Crystal; Symmetry; Case; Functional; Remark; Formation enthalpy [eV]
Au3K3As2; R-3m; neutral K-on-Au antisite (K(Au)), 32-atom cell, from the pure elements; r2SCAN+D3(BJ); doubtful: it includes the strain energy of another functional's geometry; 0.86
MgRhCoSi; F-43m; neutral Mg-on-Co antisite, 32-atom cell, from the pure elements; DFT (r2SCAN); -; 1.36
Mn2BaAs2O; P4/mmm; neutral As-on-Mn antisite (As(Mn)), 24-atom cell, from the pure elements; hybrid DFT (HSE06); doubtful: it includes the strain energy of another functional's geometry; 2.95
W3NbS5Te3; P3m1; neutral vacancy on the Te sublattice (V(Te)) (site 3 of 3), 36-atom cell, from the pure elements; hybrid DFT (HSE06); doubtful: it includes the strain energy of another functional's geometry; 1.04
NiVZr; Amm2; neutral vanadium-on-Ni antisite (next to 2 Ni, 4 V and 6 Zr), 36-atom cell, from the pure elements; hybrid DFT (HSE06); doubtful: it includes the strain energy of another functional's geometry; 0.50
MoNb2Zr3N6; P-6m2; neutral vacancy on the N sublattice (V(N)) (site 2 of 3), 48-atom cell, from the pure elements; DFT-PBEsol; -; 3.24
Fe2Sr3O4Cl2; I4/mmm; neutral vacancy on the Sr sublattice (V(Sr)) (8-fold site), 33-atom cell, from the pure elements; DFT (r2SCAN); -; 4.20
perovskite potassium vanadium trifluoride; Pm-3m; neutral vacancy on the vanadium sublattice (v(V)), 40-atom cell, from the pure elements; vdW-DF-cx; "not the ground state; doubtful: it includes the strain energy of another functional's geometry"; -1.59